Computed values

According to PBE0, cubic CdS4Yb2 (space group Fd-3m, no. 227) has a spin moment of Yb of 0.98 μB.